{"compound": "intermetallic TiFe6Al6", "space_group": "Immm", "system": "(010) surface plane, TiAl4-terminated, with Al beneath", "method": "DFT (r2SCAN)", "vacuum work function [eV]": 4.66}
{"compound": "ThPt2Ge2 (thorium platinum germanide)", "space_group": "P4/nmm", "system": "(001) surface plane, Th-terminated, with Ge beneath", "method": "DFT (r2SCAN)", "vacuum work function [eV]": 2.44}
{"compound": "CaAu4Al8Si", "space_group": "P4mm", "system": "(001) surface, ending in Ca over Si", "method": "DFT (r2SCAN)", "vacuum work function [eV]": 2.02}
{"compound": "TiPt5Ga", "space_group": "P4/mmm", "system": "(100) surface, ending in half a plane of TiPt2 over Pt3Ga", "method": "DFT (r2SCAN)", "vacuum work function [eV]": 4.96}
{"compound": "Co23B6", "space_group": "Fm-3m", "system": "(100) surface, ending in half a plane of Co over B", "method": "DFT (r2SCAN)", "vacuum work function [eV]": 4.40}
{"compound": "Co2HfAl", "space_group": "Fm-3m", "system": "(111) surface, ending in Co over Al", "method": "DFT (r2SCAN)", "vacuum work function [eV]": 3.76}
{"compound": "intermetallic SrAu2Sn2", "space_group": "P4/nmm", "system": "(001) surface plane, terminated by half a plane of Au, with 2 Sn beneath", "method": "DFT (r2SCAN)", "vacuum work function [eV]": 4.71}
{"compound": "half-Heusler YNiSb", "system": "(111) surface plane, Y-terminated, with Ni beneath", "method": "DFT (r2SCAN)", "vacuum work function [eV]": 3.07}